## Rh2Ru4NbTa in P4/mmm, W incorporated on the Nb sublattice, 1 in every 4 substituted
DFT (r2SCAN) results
substitution energy: 0.7 eV

## Fe4Al3Si in P4/mmm, Ge substituting for Al (14-fold site), 1 in 12
DFT (r2SCAN) results
remark: doubtful: it includes the strain energy of another functional's geometry
substitution energy: 0.5 eV

## Ge3S2Se in P21/m, Te incorporated on the S sublattice (site 2 of 2), 1 in every 8 substituted
hybrid DFT (HSE06) results
remark: doubtful: it includes the strain energy of another functional's geometry
substitution energy: 0.5 eV

## CaMgGa2 in Fm-3m, In substituting for Mg, 1 in 8
DFT (r2SCAN) results
substitution energy: 0.3 eV

## L21 AlRu2Nb, W incorporated on the Nb sublattice, 1 in every 8 substituted
DFT (PBEsol) results
substitution energy: 1.1 eV

## MoScCa2O6 in C2/m, vanadium incorporated on the Mo sublattice, 1 in every 4 substituted
r2SCAN+D3(BJ) results
remark: doubtful: it includes the strain energy of another functional's geometry
substitution energy: -1.9 eV

## Zn2Hg2MgSe5 in I-4m2, Cd incorporated on the Mg sublattice, 1 in every 5 substituted
hybrid DFT (HSE06) results
substitution energy: 1.3 eV

## NbIr3 in Pm-3m, Na substituting for Ir, 1 in 24
DFT (PBEsol) results
substitution energy: 3.7 eV

## AlAsSiS, In incorporated on the Al sublattice in a sheet, 1 in every 12 substituted
r2SCAN+D3(BJ)-ATM results
substitution energy: 0.7 eV

## Ca5P8 in C2/m, La incorporated on the Ca sublattice (site 1 of 3), 1 in every 10 substituted
DFT (r2SCAN) results
substitution energy: 0.1 eV

## GaCu2AgS4 in I-42m, Sn incorporated on the Ga sublattice, 1 in every 4 substituted
DFT (r2SCAN) results
substitution energy: 0.5 eV

## B20 ruthenium monosilicide, Br incorporated on the Si sublattice, 1 in every 16 substituted
DFT (PBEsol) results
substitution energy: 4.7 eV

## ordered CdS0.6Te0.4 in Cm, Sb incorporated on the Te sublattice, 1 in every 6 substituted
DFT (PBEsol) results
substitution energy: 1.5 eV

## Ga4N3P in Pm, O incorporated on the N sublattice (site 3 of 3), 1 in every 12 substituted
vdW-DF2 results
remark: doubtful: it includes the strain energy of another functional's geometry
substitution energy: -2.1 eV

## Pd6CaAs4 in P-6m2, Zn incorporated on the As sublattice (9-fold site), 1 in every 12 substituted
DFT (r2SCAN) results
substitution energy: -0.7 eV

## Al3Ga4Sb7 in P1, Zn incorporated on the Al sublattice (site 1 of 2), 1 in every 6 substituted
PET-OMat-S (machine-learned potential) results
substitution energy: 0.3 eV

## chalcopyrite ZnGeP2 in I-42d, Pt substituting for Ge, 1 in 8
r2SCAN+D3(BJ) results
substitution energy: 1.0 eV

## calcium pyrotantalate in C2/m, Nb incorporated on the Ta sublattice, 1 in every 6 substituted
DFT (PBEsol) results
substitution energy: 0.5 eV

## Rh3Cr in P-6m2, Cu incorporated on the Rh sublattice (next to 3 Cr and 9 Rh), 1 in every 27 substituted
DFT (r2SCAN) results
substitution energy: 0.8 eV

## WC-type zirconium monotelluride, In incorporated on the Zr sublattice, 1 in every 18 substituted
DFT (r2SCAN) results
substitution energy: 3.0 eV

## ferroelectric lithium niobate in R3c, Te incorporated on the Li sublattice, 1 in every 8 substituted
r2SCAN+D3(BJ) results
remark: doubtful: it includes the strain energy of another functional's geometry
substitution energy: 8.8 eV

## MoTiSe3Te in P3m1, P incorporated on the Se sublattice (site 2 of 3), 1 in every 12 substituted
hybrid DFT (HSE06) results
remark: doubtful: it includes the strain energy of another functional's geometry
substitution energy: 1.3 eV

## ordered Cd0.5Zn0.5O in I-42d, Cu incorporated on the Zn sublattice, 1 in every 8 substituted
DFT (r2SCAN) results
remark: doubtful: the run may have ended in a false, metastable or unconverged electronic or spin state
substitution energy: 2.7 eV

## Al4Pt2Cr in C2/m, Ga incorporated on the Al sublattice (11-fold site), 1 in every 24 substituted
MS-B86bl results
remark: doubtful: it includes the strain energy of another functional's geometry
substitution energy: 0.5 eV

## Ga5RhSc in P4/mmm, Ni incorporated on the Rh sublattice, 1 in every 4 substituted
DFT (r2SCAN) results
substitution energy: 0.7 eV

## PdVNb6 in I4/mmm, Ni incorporated on the Pd sublattice, 1 in every 4 substituted
hybrid DFT (HSE06) results
remark: doubtful: it includes the strain energy of another functional's geometry
substitution energy: 0.8 eV

## As2Te3 in P-1, Bi substituting for As, 1 in 18
HSE06+D3(BJ) results
substitution energy: -0.4 eV

## LiNbO3-type ZnTiO3 in R3c, W substituting for Ti, 1 in 8
DFT (PBEsol) results
substitution energy: 4.5 eV

## Zn2SiO5 in Imm2, Ga incorporated on the Si sublattice, 1 in every 4 substituted
DFT (r2SCAN) results
remark: doubtful
substitution energy: 5.3 eV

## stannite copper zinc germanium sulfide in I-42m, Cr incorporated on the Cu sublattice, 1 in every 10 substituted
PET-OMat-S (machine-learned potential) results
substitution energy: 0.8 eV

## AgLaMg2 in F-43m, Al incorporated on the Mg sublattice (next to 4 Ag and 4 Mg), 1 in every 16 substituted
hybrid DFT (HSE06) results
substitution energy: -0.3 eV

## CuCo3S8 in R-3, Se incorporated on the S sublattice (next to 3 Co and 1 S), 1 in every 16 substituted
DFT (PBEsol) results
substitution energy: 0.2 eV